DFT results

1. Ta/N co-substituted rutile TiO$_{2}$ (2 Ti-site Ta and 2 O-site N per 8 f.u.), lowest arrangement found, stress-free, space group P1, the ideal rutile cell's axes a ≤ b: PBEsol on r2SCAN+rVV10 geometries (remark: not checked against measurements) average Born effective charge of N along the a axis -3.94 e, mean N BEC along b -3.77 e, average c-axis Born charge of nitrogen -4.69 e, average Born effective charge of O along the a axis -3.06 e, mean O BEC along b -3.10 e, average c-axis Born charge of oxygen -3.72 e